First-principles data

Formula & Theory & Stark dipole along z [D] \\
\hline
neutral OV defect in 3C-SiC strained by (+1.5%, −0.5%, 0%) & ΔSCF r2SCAN with Berry-phase dipoles & -0.526 \\
OV (q = 0) in 3C-SiC with one back C and strain components (+1.2%, +0.6%, +1%) & ΔSCF r2SCAN with Berry-phase dipoles & -0.359 \\
diamond NV⁻ colour centre & ΔSCF r2SCAN with Berry-phase dipoles & 2.21 \\